First-principles data

- Tl16AlGa (C2/m): PET-MAD-S 1.6 (machine-learned potential) V/N 29.4 Å3/atom
- Zr8Au4Zn3Hg (Immm): PET-OMAD-S (machine-learned potential) V/N 18.6 Å3/atom
- HfCrRuAl (F-43m): MACE-MPA-0 (machine-learned potential) V/N 15.5 Å3/atom
- Tl2ZnF4 (I4/mmm): PET-MAD-S 1.6 (machine-learned potential) V/N 16.7 Å3/atom
- K2Ag2ZrTe4 (C222): revTPSS V/N 33.5 Å3/atom
- Cs2LiAgBr2Cl2 (Pmm2): hybrid DFT (HSE06) V/N 33.3 Å3/atom
- Mn3Fe3PtCo (P4mm): SevenNet-l3i5 (machine-learned potential) V/N 12.0 Å3/atom
- HfZr2In (P4/mmm): DFT (r2SCAN) V/N 22.0 Å3/atom